Calculated properties

[rVV10] 6R-TaSe2, phosphorus replacing selenium (PSe) (site 1 of 4), 1 in 16 (remark: doubtful: the cells may differ in a second way, such as a distortion that only some of them made, so their differences needn't come from the stated change): density of states within about 0.4 eV of the Fermi level = 0.550 states/eV per atom
[HSE06] MgTi5Ni6 in C2/m, niobium replacing titanium (NbTi) (site 2 of 3), 1 in 10: density of states within about 0.4 eV of the Fermi level = 0.572 states/eV per atom
[r2SCAN+SOC] Y3AuAl3Si2 in P31m, neutral aluminum vacancy (VAl), 54-atom cell: density of states within about 0.4 eV of the Fermi level = 0.406 states/eV per atom
[vdW-DF3-opt2] Y2Au3Ga4Al in C222: density of states within about 0.4 eV of the Fermi level = 0.371 states/eV per atom
[HSEsol] InBi in Cmce, neutral indium vacancy (VIn), 32-atom cell: density of states within about 0.4 eV of the Fermi level = 0.479 states/eV per atom
[HSEsol] CoNi2Al4 in R-3m, Fe substituting for Ni, 1 in 8: density of states within about 0.4 eV of the Fermi level = 0.240 states/eV per atom
[r2SCAN+SOC] TaVAl in Imma, neutral vanadium on the tantalum site, 36-atom cell: density of states within about 0.4 eV of the Fermi level = 0.780 states/eV per atom
[r2SCAN] D024 TiPd3 in P6_3/mmc, niobium replacing titanium (NbTi) (site 1 of 2), 1 in 12: density of states within about 0.4 eV of the Fermi level = 0.504 states/eV per atom
[PBEsol] Rh3Bi2Se2 in C2/m, P substituting for Se, 1 in 8: density of states within about 0.4 eV of the Fermi level = 0.493 states/eV per atom
[LDA] VMo2TaS8 in Pmm2, niobium replacing molybdenum (Nb_Mo) (site 2 of 2), 1 in 4: density of states within about 0.4 eV of the Fermi level = 0.567 states/eV per atom
[rev-vdW-DF2] PtCoO2 delafossite (remark: doubtful: the average over energy may be far from the value at the Fermi level itself, and can even change the other way): density of states within about 0.4 eV of the Fermi level = 0.278 states/eV per atom
[OFR2] V3Mo4 in R-3, hafnium replacing molybdenum (Hf_Mo) (next to 2 Mo and 6 V), 1 in 16: density of states within about 0.4 eV of the Fermi level = 0.847 states/eV per atom
[OFR2] fluorite-type PtSn2, copper replacing platinum (CuPt), 1 in 8: density of states within about 0.4 eV of the Fermi level = 0.363 states/eV per atom
[r2SCAN+SOC] BaAu4Bi in F-43m, silver replacing gold (AgAu), 1 in 16: density of states within about 0.4 eV of the Fermi level = 0.335 states/eV per atom
[LDA] Nb4GeSe8 in P-1, neutral germanium on the niobium site (GeNb) (site 1 of 2), 26-atom cell: density of states within about 0.4 eV of the Fermi level = 0.435 states/eV per atom
[HSE06] Cr2TaNbC4 in R-3m: density of states within about 0.4 eV of the Fermi level = 0.175 states/eV per atom, spin polarisation near the Fermi level = 17.24 %, largest spin moment on one atom = 2.530 μB
[rev-vdW-DF2] Y4SiSeS2 in P2/m, neutral S vacancy (site 1 of 2), 32-atom cell: density of states within about 0.4 eV of the Fermi level = 0.354 states/eV per atom
[PBEsol] Ta4W3 in R-3m, scandium replacing tantalum (ScTa) (next to 5 Ta and 3 W), 1 in 16: density of states within about 0.4 eV of the Fermi level = 0.857 states/eV per atom
[r2SCAN+D3(BJ)-ATM] Ba3Mg4La in P4/mmm, Zr substituting for La, 1 in 4: density of states within about 0.4 eV of the Fermi level = 0.921 states/eV per atom
[r2SCAN] Ti6C5F in C2/m: density of states within about 0.4 eV of the Fermi level = 0.311 states/eV per atom
[r2SCAN] L12 AuCu3 in Pm-3m, Be substituting for Cu, 1 in 24 (remark: doubtful): density of states within about 0.4 eV of the Fermi level = 0.291 states/eV per atom
[TM] TaW2Mo5 in I4/mmm: density of states within about 0.4 eV of the Fermi level = 0.486 states/eV per atom
[rVV10] TiSnPt2Se8 in C2/m, neutral Se vacancy (site 4 of 4), 24-atom cell (remark: doubtful: it relaxed to a cell whose proportions differ from the given one's by over 8%): density of states within about 0.4 eV of the Fermi level = 0.297 states/eV per atom
[r2SCAN] MgRuO4 in P2/c: density of states within about 0.4 eV of the Fermi level = 0.610 states/eV per atom